Computed values

r2SCAN+rVV10 on rescaled r2SCAN geometries gives the V_Cu–Br complex in CuAl2 intermetallic (I4/mcm) (remark: not checked against measurements; the small cell strains the interstitial, raising its energy) a common logarithm of the vacancy content per matrix atom that puts half of the Br in Br–vacancy complexes at 100 °C of -17.7, a common logarithm of the vacancy content per matrix atom that puts half of the Br in Br–vacancy complexes at 400 °C of -10.6 and a common logarithm of the vacancy content per matrix atom that puts half of the Br in Br–vacancy complexes at 800 °C of -7.3.